formula & space group & functional & cell volume per atom [A^3/atom] \\
\hline
BaGeO3 & P63cm, hexagonal & r2SCAN meta-GGA & 14 \\